Computed values

With GGA-PBEsol, we obtain for the (11-20) facet of hexagonal Ni2ScSb (P63/mmc) (10.5 Å thick film) a work function of 4.30 eV.

With HISS, we obtain for the (001) facet of tetragonal Co4HfGe6 (I-42m) (12.8 Å thick film) a work function of 5.27 eV.

Calculations on neutral antisite gallium on the tellurium sublattice in a sheet of GaHgTeI (supercell size: 36 atoms) with r²SCAN+D4 (remark: doubtful) yield a work function of 5.01 eV.

Calculations on the (100) facet of α-AuTi (5.0 Å thick film) with MS-B86bl yield a work function of 3.71 eV.

Calculations on a slab cut parallel to the (001) plane of Ni5Pt6Mo (t_film ≈ 11 Å, surface ∥ parent {110}_tet, Fe replacing the outermost Ni) with optPBE-vdW yield a work function of 5.22 eV.

With r²SCAN+rVV10, we obtain for the (101) facet of tetragonal Fe3Ta2La (P4/mmm) (11.6 Å thick film) a work function of 3.67 eV.

Calculations on the (101) facet of tetragonal In4AgAu (P4/mmm) (15.1 Å thick film) with r²SCAN+SOC yield a work function of 4.12 eV.

Calculations on the (110) facet of cubic BiAgMg (F-43m) (7.0 Å thick film) with LDA yield a work function of 4.34 eV.

Calculations on the (001) facet of tetragonal Mo5W2 (I4/mmm) (11.0 Å thick film) with HSE06 yield a work function of 3.63 eV.

Calculations on the (11-20) facet of hexagonal AgCo3 (P-6m2) (7.7 Å thick film) with HSE06 (remark: doubtful) yield a work function of 4.14 eV.

Calculations on the (11-20) facet of trigonal AgIr2Mg6 (P-3m1) (9.1 Å thick film) with LDA yield a work function of 3.58 eV.

With LDA, we obtain for a slab cut parallel to the (010) plane of Cu5Sb (roughly 8 Å in thickness, outermost Sb sites occupied by Bi) a work function of 4.50 eV.